| formula | system | theory | remark | result |
|---|---|---|---|---|
| otherwise hydrogen-terminated Si(110) surface | band of the scissor of SiH2 bonded to C and Si (one mode per cell) at the reacting site after the step SiH3CH3(g) → SiH2CH3* + H* (at two bonded surface atoms (bare Si and bare Si)), cell area 1.3 nm² | PBEsol | the product may have lower forms | harmonic wavenumber 878 cm-1 |
| β-phase Si$_3$N$_4$ (0001) surface with areal densities of 6.0 NH$_2$/nm² and 6.0 NH/nm² | band of the scissor of NH2 bonded to Si (3 modes per cell) at the reacting site after the step N-H* + Hf(NEtMe)4 → N-Hf(NEtMe)3* + HNEtMe, cell area 1.5 nm² | PBEsol | such values missed their lab check in r2SCAN+rVV10; the product may have lower forms | harmonic wavenumber (intensity-weighted mean) 1467 cm-1 |